Simulation summary

RuAl (Pm-3m), randomly placed Cl atoms on Ru sites, 6.1 per 100 lattice sites, or 12% of the Ru sites, atoms at rest, averaged over directions | PBEsol + Kubo-Greenwood (remark: not checked against measurements; many defects may have changed form on relaxing) | residual resistivity 127 μΩ cm | residual resistivity per defect concentration 21 μΩ cm per % of sites
titanium monosilicide (Pnma, no. 62), O atoms randomly occupying interstitial sites, 6.2 per 100 lattice sites, atoms at rest, averaged over directions | LDA + Kubo-Greenwood on PBEsol geometries (remark: not checked against measurements; may be somewhat high, as the method gives the perfect crystal a resistivity too; the host has few or slow carriers, so it may be off severalfold) | residual resistivity 163 μΩ cm | residual resistivity per defect concentration 26 μΩ cm per % of sites
cobalt disilicide (Fm-3m, no. 225), random substitution of silicon by phosphorus, 5.8 per 100 lattice sites, or 9% of the Si sites, atoms at rest, averaged over directions | LDA + Kubo-Greenwood on PBEsol geometries (remark: not checked against measurements; the extrapolation to zero broadening is over 20% unsure) | residual resistivity 4.4 μΩ cm | residual resistivity per defect concentration 0.76 μΩ cm per % of sites
scandium trialuminide (Pm-3m, no. 221), O atoms randomly occupying interstitial sites, 5.8 per 100 lattice sites, atoms at rest, averaged over directions | PBEsol + Kubo-Greenwood (remark: not checked against measurements) | residual resistivity 84.9 μΩ cm | residual resistivity per defect concentration 15 μΩ cm per % of sites
AuAl (amorphous), melt-quenched, atoms at rest | LDA + Kubo-Greenwood on PBEsol geometries (remark: the same calculation in r2SCAN missed its lab check on glasses; a learned potential made the glass) | residual resistivity 85.0 μΩ cm
amorphous ZrSi, melt-quenched, atoms at rest | PBEsol + Kubo-Greenwood (remark: the same calculation in r2SCAN missed its lab check on glasses; a learned potential made the glass) | residual resistivity 199 μΩ cm
zirconium trialuminide (I4/mmm, no. 139), chemical (antisite) disorder, D023 structure, long-range order parameter 0.90, where 1 is ordered and 0 random, atoms at rest, averaged over directions | PBEsol + Kubo-Greenwood (remark: not checked against measurements) | residual resistivity 120 μΩ cm
HfN (Fm-3m), randomly placed N vacancies, 5.8 per 100 lattice sites, or 12% of the N sites, atoms at rest, averaged over directions | LDA + Kubo-Greenwood on PBEsol geometries (remark: not checked against measurements) | residual resistivity 66.8 μΩ cm | residual resistivity per defect concentration 12 μΩ cm per % of sites
nickel disilicide (Fm-3m, no. 225), random substitution of silicon by carbon, 2.9 per 100 lattice sites, or 4% of the Si sites, atoms at rest, averaged over directions | PBEsol + Kubo-Greenwood (remark: not checked against measurements; over 15% unsure, as the sampled cells differ; the extrapolation to zero broadening is over 20% unsure) | residual resistivity 21.4 μΩ cm | residual resistivity per defect concentration 7.4 μΩ cm per % of sites
nickel monoaluminide (Pm-3m, no. 221), N atoms randomly occupying interstitial sites, 2.8 per 100 lattice sites, atoms at rest, averaged over directions | r2SCAN + Kubo-Greenwood on PBEsol geometries (remark: not checked against measurements) | residual resistivity 39.9 μΩ cm | residual resistivity per defect concentration 14 μΩ cm per % of sites
cobalt metal (P63/mmc, no. 194), H atoms randomly occupying interstitial sites, 3.1 per 100 lattice sites, begun with parallel moments, atoms at rest, averaged over directions, two spin channels in parallel | PBEsol + Kubo-Greenwood (remark: not checked against measurements; the extrapolation to zero broadening is over 20% unsure; may be somewhat high, as the method gives the perfect crystal a resistivity too; spin mixing could raise it; functionals differ widely on it) | residual resistivity 3.3 μΩ cm | residual resistivity per defect concentration 1.1 μΩ cm per % of sites
NiSi (Pnma), randomly placed interstitial N atoms, 6.2 per 100 lattice sites, atoms at rest, averaged over directions | PBEsol + Kubo-Greenwood (remark: not checked against measurements; a cell changed shape, which a film might not allow) | residual resistivity 124 μΩ cm | residual resistivity per defect concentration 20 μΩ cm per % of sites
iridium monosilicide (Pnma, no. 62), random substitution of iridium by silicon, 6.0 per 100 lattice sites, or 12% of the Ir sites, atoms at rest, averaged over directions | LDA + Kubo-Greenwood on PBEsol geometries (remark: not checked against measurements; part may come from the host's own distortion; a cell changed shape, which a film might not allow) | residual resistivity 255 μΩ cm | residual resistivity per defect concentration 42 μΩ cm per % of sites
Ir65Si35 (amorphous), melt-quenched, atoms at rest | r2SCAN + Kubo-Greenwood on PBEsol geometries (remark: this method missed its lab check on glasses; not fully relaxed; a learned potential made the glass) | residual resistivity 215 μΩ cm
Al2Ti (Cmmm, no. 65), random substitution of titanium by aluminum, 6.2 per 100 lattice sites, or 19% of the Ti sites, atoms at rest, averaged over directions | PBEsol + Kubo-Greenwood (remark: not checked against measurements) | residual resistivity 106 μΩ cm | residual resistivity per defect concentration 17 μΩ cm per % of sites
elemental rhodium (Fm-3m, no. 225), O atoms randomly occupying interstitial sites, 12.0 per 100 lattice sites, atoms at rest, averaged over directions | PBEsol + Kubo-Greenwood (remark: not checked against measurements) | residual resistivity 44.1 μΩ cm | residual resistivity per defect concentration 3.7 μΩ cm per % of sites